Calculated properties

According to rSCAN, RbCd₂BO₃BrCl (R3, No. 146) (remark: doubtful: it includes the strain energy of another functional's geometry) has an energy of formation of -1.84 eV/atom.